r²SCAN predicts that an O atom (neighbours Ga at 1.88 Å (which has 5 O), In at 2.09 Å (5 O), In at 2.23 Å (6 O)) in a-In–Ga–Zn–O with cation ratio In:Ga:Zn = 2:2:1 (defect-free quenched configuration #1) (remark: not checked against measurements; a learned potential made the glass) has an initial-state O 1s core-level shift (CLS) from the mean O binding energy in the defect-free film of -0.37 eV.
r²SCAN predicts that an O atom (bonded to 2 In and 1 Ga; 3.92 Å from the defect) at interstitial H (charge -1; as H on metal; nearest metals In at 1.8 Å, Zn at 2.7 Å, Zn at 2.7 Å, Ga at 2.9 Å and Ga at 3.3 Å) in low-density a-InGaZnO₄ (ρ = 5.24 g/cm³) (remark: not checked against measurements; a learned potential made the glass; usually not the lowest form at this charge; without the cell's charged background, about 0.2 eV higher per unit of positive charge; with the core hole its sign may differ) has an initial-state O 1s core-level shift (CLS) from the mean O binding energy in the defect-free film of -0.25 eV and an O 1s binding energy shift in the initial-state approximation, relative to the same atom without the defect of -0.35 eV.
r²SCAN predicts that an O atom (bonded to 3 Ga and 1 Zn; to 3 Ga without the defect; 3.72 Å from the defect) at interstitial H (charge -1; as a hydroxyl; nearest metals Zn at 2.2 Å, Ga at 2.5 Å, Ga at 2.7 Å, In at 2.8 Å and Ga at 3.0 Å) in a-In–Ga–Zn–O with cation ratio In:Ga:Zn = 1:3:2 (remark: not checked against measurements; a learned potential made the glass; it may ionize in a larger cell; metals trap two of the electrons, and in HSE06 such forms are almost never as stable as charge +1; includes a lasting rearrangement of the glass; without the cell's charged background, about 0.2 eV higher per unit of positive charge; with the core hole its sign may differ) has an initial-state O 1s core-level shift (CLS) from the mean O binding energy in the defect-free film of 0.71 eV and an O 1s binding energy shift in the initial-state approximation, relative to the same atom without the defect of 0.17 eV.
r²SCAN gives an O atom (neighbours Ga at 1.85 Å (which has 5 O), Zn at 1.97 Å (4 O), Zn at 2.02 Å (4 O), In at 2.25 Å (4 O); 2.87 Å from the defect) at an O vacancy (charge 0; the missing O was bonded to 2 In and 1 Ga; nearest metals In at 1.5 Å, In at 1.6 Å, Ga at 2.9 Å, Ga at 3.1 Å and In at 3.4 Å) in amorphous In-Ga-Zn oxide (In:Ga:Zn = 3:1:2) (remark: not checked against measurements; a learned potential made the glass; it may ionize in a larger cell; includes a lasting rearrangement of the glass; with the core hole its sign may differ) an initial-state O 1s core-level shift (CLS) from the mean O binding energy in the defect-free film of -0.11 eV and an O 1s binding energy shift in the initial-state approximation, relative to the same atom without the defect of -0.62 eV.